First-principles data

Calculations on HfO2 with the monoclinic P21/c structure and dual cation substitution by La (6.25%) and P (6.25%) (stress-free, one quasi-random Hf28La2P2O64 cell) with r2SCAN+rVV10 (remark: not checked against measurements) yield a bulk modulus (Voigt–Reuss–Hill average) of 179 GPa and an arithmetic mean of the Voigt and Reuss shear moduli of 81 GPa.

With HSE06 on r2SCAN geometries, we obtain for an O atom (of a hydroxyl; neighbours Zn at 2.03 Å (which has 5 O), Zn at 2.20 Å (4 O), In at 2.28 Å (5 O); H at 0.968 Å; 0.97 Å from the defect) at interstitial H (charge +1; as a hydroxyl; nearest metals Zn at 2.5 Å, Zn at 2.6 Å, In at 2.8 Å, In at 2.8 Å and In at 3.2 Å) in amorphous In-Ga-Zn oxide (In:Ga:Zn = 2:1:2) (remark: such values missed their lab check; a learned potential made the glass; includes a lasting rearrangement of the glass) a ¹⁷O NMR quadrupolar coupling parameter C_Q of -5.96 MHz and an asymmetry parameter η of the electric field gradient tensor of 0.55.

Calculations on F on S's site in free-standing monolayer PdS2 (pentagonal) with HSE06 (remark: such values missed their lab check) yield a donor level (+/0) above Ev of -0.32 eV, a donor ionization energy (+/0) of 2.51 eV, a Fermi-level position of the +1/0 charge-state transition, with the vacuum level as zero of -6.53 eV, an acceptor ionization energy (0/−) of 1.79 eV, an acceptor level (0/−) below Ec of 0.40 eV and a Fermi-level position of the 0/-1 charge-state transition, with the vacuum level as zero of -4.42 eV.

With HISS, we obtain for N on O's site next to Zn on Ga's site in InGaZnO4 (P2/m) (with its cations ordered, on the O site with 2 Ga + 2 Zn neighbours at a mean 1.99 Å, net spin 2 μB at charge +2 and 1 μB at charge +1, in a metastable form at charge +1) (remark: one charge is never the lowest (negative U); such barriers missed their lab check, and real ones can be far lower) a classical e⁻ capture barrier (CCD curve crossing, q_initial = +2) of 0.00 eV, a Marcus electron-capture barrier, q = +2 of 0.00 eV, a classical hole capture barrier at charge +1 from the configuration coordinate diagram of 0.19 eV and a Marcus activation energy for hole capture by the defect in charge state +1 of 0.12 eV.

With detailed balance with unit sticking on r2SCAN+rVV10//rev-vdW-DF2, we obtain for Mo(CH2CHCHCH2)3* on Mo(110) (remark: the same calculation in rev-vdW-DF2 missed its lab check on binding energies; some starts fell apart, so it may be short-lived) a log10(k_des/s⁻¹) at 200 °C of -63.3, a log10(k_des/s⁻¹) at 300 °C of -48.8 and a log10(k_des/s⁻¹) at 400 °C of -38.7.

With r2SCAN+rVV10, we obtain for perovskite BaTiO3:Sr,Hf (4 Sr_Ba + 4 Hf_Ti per 8 f.u.) (one quasi-random cell, stress-free) (remark: not checked against measurements) a total energy relative to the perovskite end members (0.5 BaTiO3 + 0.5 SrHfO3) of 39.0 meV per formula unit.

With RPBE ΔSCF on r2SCAN+rVV10 geometries, we obtain for a Cl atom (bonded to Ti of the surface) of reacted SiMeCl3 (split into CH3Cl2Si (on Si and Ti) and Cl (on Ti)) on bare C54-TiSi2(001) (coverage 0.64 per nm²) (remark: its lab check passed, but had no case like this; the thin slab distorts; the surface is metastable, as it has a lower form; other products may be lower) a BE(Cl 2p3/2) relative to the Fermi edge with single-line experimental calibration of 198.18 eV.

With harmonic transition-state theory on rev-vdW-DF2, we obtain for HCHO(a) → CH2(a) + O(a) on Ir(111) precovered with 1.9 hexafluoroacetylacetonato ligands/nm² (1.61 nm² cell, hfac: hexafluoroacetylacetonate) (remark: this method missed its lab check on clean surfaces' barriers) a decadic logarithm of the forward rate coefficient in s⁻¹ at 200 °C of 1.1, a decadic logarithm of the forward rate coefficient in s⁻¹ at 300 °C of 3.3, a decadic logarithm of the forward rate coefficient in s⁻¹ at 400 °C of 4.9 and a log10 of the reverse rate constant in s⁻¹ at 300 °C, per site at unit coverages of 1.9.

Calculations on an O atom (bonded to 1 In, 2 Ga and 1 Zn at 1.91 to 2.34 Å) in amorphous oxide with a metal composition of In:Ga:Zn = 2:3:1 (defect-free, quenched sample 8) with r2SCAN (remark: such values missed their lab check; a learned potential made the glass; the sign means little, as η is near 1) yield a ¹⁷O NMR quadrupolar coupling parameter C_Q of -1.93 MHz and an asymmetry parameter η of the electric field gradient tensor of 0.97.

Calculations on Zr adatom on free-standing 1T-phase PtSe2 monolayer with a single Pt monovacancy (where it lands from below) with r2SCAN+rVV10 (remark: this method missed its lab check; the atom pulls one of the sheet's from its place) yield a z (mid-plane of the sheet = 0) of -1.41 Å.

Calculations on Cl on O's site next to Y on Zr's site in monoclinic ZrO2 (P21/c) (charge 0, on the O site with 3 Zr at 2.05 to 2.16 Å, atom: Cl with 4 Zr at 2.44 to 3.28 Å, 9 O at 2.62 to 3.02 Å and 1 Y at 2.69 Å, part of the defect) with HSE06 ΔSCF on r2SCAN geometries (remark: such values missed their lab check, which had only other elements) yield a Cl 2p core-level binding energy shift relative to substitutional Cl on the O site in charge state +1 of -0.27 eV.

Calculations on gaseous MoO2H(iPr-amd)⁻ (doublet, anion of: (N,N'-diisopropylacetamidinato)hydridodioxomolybdenum) with ωB97X-D3(BJ) yield a min ∠H-Mo-O of 105 degrees, a largest angle subtended at Mo by H and O of 106 degrees, a nitrogen–molybdenum–nitrogen angle of 57 degrees, a min ∠N-Mo-O of 90 degrees, a largest angle subtended at Mo by N and O of 145 degrees and an oxygen–molybdenum–oxygen angle of 115 degrees.